DFT results

triclinic CsTa8Te12 [P-1] was studied in vdW-DF-cx, where its volume equals 34.4 A^3/atom. Within r2SCAN+rVV10, cubic Li7Ni8CuBi8 [Fm-3m] is found to have a magnetization M of 0.00 μB/atom. Within HSE06, orthorhombic K2ZnH4 [Pnma] is found to have a theoretical lowest direct bandgap of 5.31 eV. Within r²SCAN, cubic Lu3Sc2Ga3O12 [Ia-3d] is found to have a static dielectric constant of 16.2. Within r²SCAN, cubic ordered Cu3Ga0.75Al0.25 [Im-3m] is found to have a B0 of 150 GPa. monoclinic ordered SrGe0.25Si0.75O4H2 [P2] (carriers: electrons) was studied in HSE06 with spin-orbit coupling where it matters, at 300 K, where its HSE06 electron DOS mass equals 0.47 m0. Within r²SCAN, Li3AcAs2 [P-3m1] is found to have a B0 of 51 GPa. Within r²SCAN, ScGa15N16 [I-43m] is found to have a shear modulus of elasticity of 102 GPa and a tensile modulus of 261 GPa. Within r²SCAN, the tetragonal CsCuMoS4 (100) surface [I-4] is found to have a γ_surf of 0.11 J/m2. CaCd11Zn11BeO24 [P1] was studied in B3LYP, where its theoretical band-gap energy equals 2.16 eV. Within HSE06, orthorhombic ZnCr2O5 [Cmcm] is found to have a site magnetic moment (max.) of 1.59 μ_B, a magnetic polarization J of 0.00 T and an energy of the lowest non-ferromagnetic order relative to the ferromagnetic state of -26 meV per magnetic atom. The (100) surface of PbCdBr4 [P2/c] was studied in r2SCAN+rVV10, where its ionization potential (IP) equals 7.07 eV. Within r²SCAN, YMoN2 [Pnma] is found to have a ΔEf of -1.31 eV per atom. hexagonal Ti2Ge3N [P63/mmc] was studied in PBEsol, for its lowest face, where its specific surface energy equals 0.54 J/m2 and its work function Φ equals 4.81 eV. Within HSE06, orthorhombic Sr2Ce2O5 [Cmcm] is found to have a theoretical lowest direct bandgap of 2.20 eV and a bandgap calculated with spin–orbit coupling (SOC) of 2.05 eV. the tetragonal AcNi2Sb2 (101) surface [P4/nmm] (no spin) was studied in r²SCAN, where its workfunction equals 3.07 eV. monoclinic Ag2Al6AsP3S4 [Pm] was studied in r²SCAN, where its mass per unit volume equals 3.29 g/cm3, its ΔE vs. competing phases equals 28 meV per atom and its cohesive energy equals 4.05 eV per atom. Within r2SCAN+rVV10, monoclinic AgAuSc2O4 [P2/c] is found to have a magnetization M of 0.00 μB/atom. Interstitial H in tetragonal ZrTaC2 [I41/amd] was studied in r²SCAN, where its binding energy of an extra hydrogen atom to the host lattice equals -1.50 eV, its V(host + one H atom) − V(host) equals 3.1 Å3 and its change in total magnetic moment of the cell on adding one H atom equals 0.00 μ_B. Within r2SCAN+rVV10, hexagonal CsGdO2 [P63/mmc] is found to have a ΔEf of -2.89 eV per atom. tetragonal ZnTlGaSb2 [P4bm] (no spin) was studied in r2SCAN+rVV10, where its ΔEf equals -0.11 eV per atom. Within r²SCAN, triclinic Ni6IrZn3Ga2 [P1] is found to have a volume of 11.9 A^3/atom. Within derived from HSE06, and from the study of self-trapping (r2SCAN, with the carrier's self-interaction removed), with any spin-orbit correction, Bi16Ge2Si10O47(O2) [P1] is found to have a theoretical Eg (incl. any SOC shift) − STH level depth of 1.44 eV. La4Co3AlO12 [R-3c] was studied in r2SCAN+U, where its mass per unit volume equals 7.14 g/cm3.